CrInO3 [Pna21], +0.8% biaxial strain in the (100) plane by GGA-PBE → largest In–ligand distance in the first coordination shell 2.456 Å, lattice strain Δd/d_0 of the (100) planes -0.613 %
NbWCN [P3m1], +1.2% biaxial strain in the (0001) plane by WC → DOS within ~0.4 eV of E_F 0.404 states/eV per atom
TiW [Cmmm], +2% biaxial strain in the (010) plane by vdW-DF-cx → DOS within ~0.2 eV of E_F 1.497 states/eV per atom, mean magnitude of the group velocity on the Fermi surface 3.837 10⁵ m/s
F14GeSiTl6 [Cmmm], at 1.5 GPa by HSE06@PBE → computed bandgap energy 4.56 eV
AgH2N [I-4], at 2 GPa by PET-OMat-S (machine-learned potential) → cell volume per atom 10.7 A^3/atom
GaAlBSb3 [Cm] by LDA → DOS within ~0.4 eV of E_F 0.300 states/eV per atom
TaNbRu6 [P4/mmm], -0.75% biaxial strain in the (100) plane by GGA-PBEsol → DOS within ~0.2 eV of E_F 1.121 states/eV per atom, strain energy 1.997 meV atom⁻¹, average of the two in-plane principal stresses (tension taken as positive) -3.183 GPa
ReS10Ta4, sheet by GGA-PBEsol → WF 5.75 eV
AlBiGaP [Pm] by LDA (remark: doubtful: it includes the strain energy of another functional's geometry) → relative energy E_rel (reference: Pmm2 ordering) 18.81 meV atom⁻¹
AlAsBi3Ga2In [Cm] by MACE-MPA-0 (machine-learned potential) → E_form -0.03 eV per atom
Ge3Ta5 [I4/mcm], +1.5% biaxial strain in the (001) plane by GGA-PBEsol → cell volume per atom 16.7 A^3/atom
Ag6Cu8NiPt [Pm] by EAM (force field) → cell volume per atom 14.2 A^3/atom
AlAs5GaIn3 [Cm] by GGA-PBEsol → lattice constant a 21.71 Å, b 4.181 Å, c-axis lattice parameter 5.919 Å, crystallographic density D_x 5.240 g/cm³, average distance from each atom to its closest neighbor 2.509 Å, lattice angle β of the conventional cell 105.8 deg
C2HfTa [R-3m], on the lattice of TiTaC2 by GGA-PBEsol → average distance from each atom to its closest neighbor 2.176 Å, average Hf-site bond length (6 nearest neighbors) 2.210 Å
AsGa3P2 [P3m1] by PBEsol+D3(BJ)-ATM → cell volume per atom 20.4 A^3/atom
Ge2O6TaY [Fm-3m] by PBE0@PBE → computed minimum direct energy gap 3.440 eV